Simulation summary

NaOH·2H2O in Cm by r²SCAN+rVV10 → net magnetization 0.0 μB/atom
Cu₂Li₃Na₂Ge₂ in P3̄m1, No. 164 by PBE → net magnetization 0.0 μB/atom
Ag₃O₂ in Immm, No. 71 by PBEsol → net magnetization 0.0 μB/atom
perovskite KMgF3 in Pm-3m by r2SCAN → net magnetization 0.0 μB/atom